CuBi4Te7 (P-3m1), Sn substituting for Bi (site 2 of 2), 1 in 12
functional: HSE12s
mean density of states in a window of roughly ±0.4 eV centred on EF: 0.416 states/eV per atom

B20 RuSi, Re_Si, 1 in 16
functional: TASK
calculated HOMO-LUMO gap: 0.000 eV

K₂NiPbN₆O₁₂ (No. 202), V_N⁰, 44-atom cell
functional: DFT (PBEsol)
total spin moment per cell: 5 μB
maximum site-projected spin moment: 1.365 μB

Mn3Rh, (111) film, about 8 Å thick, with Fe for the outermost Mn
functional: DFT (PBEsol)
remark: doubtful
magnetic moment: 0.24 μB per atom

CaAg₂GaS₄ (No. 121), P_S, 1 in 16
functional: r²SCAN+D3(BJ)
mean density of states in a window of roughly ±0.4 eV centred on EF: 0.251 states/eV per atom

TaSe₂ (No. 64), sheet, 3 layers
functional: HSEsol+SOC
calculated energy band gap: 0.00 eV
lab value: bulk TaSe2 (phase not stated): band gap 0 eV (a metal, no gap)

MgY₃Sc₃Se₈ (No. 166), V_Se⁰ (5-fold site), 30-atom cell, from the pure elements
functional: PET-MAD-S 1.6 (machine-learned potential)
defect formation energy: 4.42 eV

W₃MoS₃Te₅ (No. 1), V_S⁰ (site 3 of 3), 24-atom cell, from the pure elements
functional: LAK
remark: doubtful: it includes the strain energy of another functional's geometry
defect formation energy: 3.42 eV

ordered Sn₀.₁₈₇₅Ge₀.₈₁₂₅ (No. 8), Sb_Sn (site 1 of 3), 1 in 6
functional: MACE-MPA-0 (machine-learned potential)
ΔE_sub: 0.11 eV

YAgSe₂ (No. 164)
functional: DFT (PBEsol)
electron band mass: 0.42 m0

Co₂NiAg (No. 123), Al_Ni, 1 in 8
functional: DFT (r2SCAN)
mean density of states in a window of roughly ±0.4 eV centred on EF: 0.858 states/eV per atom
spin polarization ratio near the Fermi energy: -66.89 %
total spin moment per cell: 35.21 μB
maximum site-projected spin moment: 2.046 μB

HfMn2P2 (I4/mmm)
functional: PET-OMat-S (machine-learned potential)
GH: 94.96 GPa
Young's modulus E in the Hill approximation: 244.8 GPa
C11: 332.2 GPa
C12: 96.55 GPa
C13: 141.7 GPa
C33: 320.0 GPa